Calculated properties

Q: What does r²SCAN give for a •N≡Ga3 dangling bond with an added F, near the interface of Al₂O₃ on Al₀.₂₅Ga₀.₇₅N(0001) (1.2 Å from the Al₂O₃/N-face Al₀.₂₅Ga₀.₇₅N(0001̄) interface (interface 2), on the Al₀.₂₅Ga₀.₇₅N side) (remark: one site in one model; the site was built around H, so may be tight; a lower structure may be missing; not checked against measurements)?
A: The binding energy of F relative to a free F atom (positive if bound), charge state 0 before and after binding is 2.73 eV and the energy released on binding a free F atom when EF lies at the top of the Al₀.₂₅Ga₀.₇₅N valence band is 2.73 eV.

Task: estimate the HISS result for an O vacancy with added F near the interface of monoclinic HfO2(001) on amorphous SiO2 (0.6 Å into the amorphous SiO2 from interface 1) (remark: one site in one model; not checked against measurements).
Answer: binding energy of F relative to a free F atom (positive if bound), charge state +1 before and after binding 6.92 eV, binding energy of F relative to a free F atom (positive if bound), charge state 0 before and after binding 4.86 eV, binding energy (positive if bound) relative to a free F atom (Fermi level at the VBM of monoclinic HfO2) 1.36 eV and binding energy (positive if bound) relative to a free F atom (Fermi level at mid-gap of monoclinic HfO2) 4.62 eV

Task: estimate the HISS result for a Si dangling bond (backed by two Si and one Ge) with added F near the interface of nitrided SiO2 on Si0.75Ge0.25(110) strained to Si (distance from interface 1 into the Si₀.₇₅Ge₀.₂₅: 0.7 Å) (remark: one site in one model; the site was built around H, so may be tight; a lower structure may be missing; not checked against measurements).
Answer: binding energy of F relative to a free F atom (positive if bound), charge state 0 before and after binding 5.70 eV, energy released on binding a free F atom when EF lies at the top of the Si₀.₇₅Ge₀.₂₅ valence band 5.70 eV, energy gain on capture of a neutral F atom from vacuum (Fermi level at the centre of the Si₀.₇₅Ge₀.₂₅ gap, positive if exothermic) 5.70 eV and F binding energy Eb (free-atom reference, positive if bound, EF at the Si₀.₇₅Ge₀.₂₅ CBM) 5.55 eV

Q: What does r²SCAN give for oxygen vacancy with incorporated fluorine near the interface between amorphous Al₂O₃ and the amorphous SiO₂ beneath it (5.2 Å from interface 1 on the amorphous Al₂O₃ side) (remark: one site in one model; a nearby site is lower; a lower state of another sort isn't counted; includes a wider rearrangement of the stack; a lower structure may be missing; not checked against measurements)?
A: The energy released on binding a free F atom, with the Fermi level at the valence-band maximum of amorphous Al₂O₃ is 4.05 eV and the energy required to remove the F atom to a free atom, with the Fermi level at midgap of amorphous Al₂O₃ is 6.24 eV.

Task: estimate the HISS result for a regular Si-Si bond with added F near the interface of SiO2 on relaxed Si0.25Ge0.75(001) (0.7 Å into the Si0.25Ge0.75 from interface 2) (remark: one site in one model; the passivant doesn't stay bonded at the defect; the defect moves or rebonds away from this site; not checked against measurements).
Answer: energy gain on capture of a neutral F atom from vacuum (Fermi level at the centre of the Si₀.₂₅Ge₀.₇₅ gap, positive if exothermic) 4.00 eV and F binding energy Eb (free-atom reference, positive if bound, EF at the Si₀.₂₅Ge₀.₇₅ CBM) 4.55 eV

Q: What does HISS give for Al substituting for Ga, with F added, near the a-HfO₂/a-InGaZnO₄ interface (1.0 Å from interface 1 on the amorphous InGaZnO₄ side) (remark: one site in one model; not checked against measurements)?
A: The fluorine binding energy (positive when bound, relative to the free atom) for EF at the bottom of the conduction band of amorphous InGaZnO₄ is 3.38 eV.

Q: What does r²SCAN give for an O vacancy with added F near the interface of SiO2 on the polar faces of 4H-SiC (2.6 Å into the amorphous SiO2 from interface 1, the Si face, (0001), of 4H-SiC against SiO2) (remark: one site in one model; the passivant doesn't stay bonded at the defect; a nearby site is lower; a lower state of another sort isn't counted; not checked against measurements)?
A: The binding energy of F relative to a free F atom (positive if bound), charge state 0 before and after binding is 5.18 eV and the BE w.r.t. free F atom (positive = bound, midgap EF in 4H-SiC) is 5.18 eV.

Task: estimate the HSE06 result for the Si_2Ge≡Ge• dangling bond with added F, near the SiO₂/relaxed Si₀.₅Ge₀.₅(001) interface (distance from interface 1 into the Si₀.₅Ge₀.₅: 1.4 Å) (remark: one site in one model; the site was built around H, so may be tight; a lower structure may be missing; not checked against measurements).
Answer: binding energy of F relative to a free F atom (positive if bound), charge state 0 before and after binding 4.52 eV, energy released on binding a free F atom when EF lies at the top of the Si₀.₅Ge₀.₅ valence band 4.48 eV, energy gain on capture of a neutral F atom from vacuum (Fermi level at the centre of the Si₀.₅Ge₀.₅ gap, positive if exothermic) 4.52 eV and F binding energy Eb (free-atom reference, positive if bound, EF at the Si₀.₅Ge₀.₅ CBM) 4.20 eV

Q: What does r²SCAN give for a •N≡Ga2Al dangling bond with an added F, near the interface of Si₃N₄ on polar-face Al₀.₂₅Ga₀.₇₅N (1.1 Å from the Si₃N₄/N-face Al₀.₂₅Ga₀.₇₅N(0001̄) interface (interface 2), on the Al₀.₂₅Ga₀.₇₅N side) (remark: one site in one model; the site was built around H, so may be tight; a lower structure may be missing; the passivant doesn't stay bonded at the defect; the defect moves or rebonds away from this site; not checked against measurements)?
A: The binding energy of F relative to a free F atom (positive if bound), charge state -1 before and after binding is 2.37 eV, the energy gain on capture of a neutral F atom from vacuum (Fermi level at the centre of the Al₀.₂₅Ga₀.₇₅N gap, positive if exothermic) is 2.37 eV and the F binding energy Eb (free-atom reference, positive if bound, EF at the Al₀.₂₅Ga₀.₇₅N CBM) is 3.77 eV.

Q: What does HSE06 give for near-interface N_O with added F in a-SiO₂/a-InGaZnO₄ (model 2) (3.5 Å from interface 1 on the amorphous InGaZnO₄ side) (remark: one site in one model; its depth differs with its charge; not checked against measurements)?
A: The binding energy of F relative to a free F atom (positive if bound), charge state -1 before and after binding is 2.36 eV and the fluorine binding energy (positive when bound, relative to the free atom) for EF at the bottom of the conduction band of amorphous InGaZnO₄ is 3.61 eV.

Q: What does HSE06 give for oxygen vacancy with incorporated fluorine near the interface between amorphous ZrO₂ and the amorphous Al₂O₃ beneath it (0.1 Å from interface 1 on the amorphous Al₂O₃ side) (remark: one site in one model; includes a wider rearrangement of the stack; a lower structure may be missing; not checked against measurements)?
A: The binding energy of F relative to a free F atom (positive if bound), charge state +2 before and after binding is 2.88 eV, the energy released on binding a free F atom, with the Fermi level at the valence-band maximum of amorphous ZrO₂ is 3.10 eV and the energy required to remove the F atom to a free atom, with the Fermi level at midgap of amorphous ZrO₂ is 4.85 eV.

Task: estimate the HSE06 result for an O vacancy with added F near the interface of amorphous La2O3 on amorphous SiO2 (2.4 Å into the amorphous La2O3 from interface 1) (remark: one site in one model; includes a wider rearrangement of the stack; not checked against measurements).
Answer: binding energy of F relative to a free F atom (positive if bound), charge state -1 before and after binding 6.66 eV

Task: estimate the HSE06 result for an O vacancy with added F near the interface of amorphous HfO2 on amorphous Al2O3 (1.9 Å into the amorphous HfO2 from interface 1) (remark: one site in one model; not checked against measurements).
Answer: binding energy of F relative to a free F atom (positive if bound), charge state 0 before and after binding 6.47 eV, binding energy of F relative to a free F atom (positive if bound), charge state -1 before and after binding 6.49 eV and fluorine binding energy (positive when bound, relative to the free atom) for EF at the bottom of the conduction band of amorphous HfO₂ 5.39 eV

Q: What does HSE06+D3(BJ) give for an N vacancy with added F near the interface of h-BN on monolayer WSe2 (1.9 Å into the h-BN from interface 1) (remark: one site in one model; includes a wider rearrangement of the stack; not checked against measurements)?
A: The binding energy of F relative to a free F atom (positive if bound), charge state +1 before and after binding is 3.92 eV and the Eb relative to an isolated F atom (positive if bound), EF at the valence-band maximum of monolayer WSe₂ is 4.48 eV.

Q: What does HISS give for oxygen vacancy with incorporated fluorine near the interface between amorphous ZrO₂ and the amorphous SiO₂ beneath it (1.2 Å from interface 1 on the amorphous ZrO₂ side) (remark: one site in one model; includes a wider rearrangement of the stack; its depth differs with its charge; not checked against measurements)?
A: The binding energy of F relative to a free F atom (positive if bound), charge state +1 before and after binding is 7.22 eV and the fluorine binding energy (positive when bound, relative to the free atom) for EF at the bottom of the conduction band of amorphous ZrO₂ is 5.70 eV.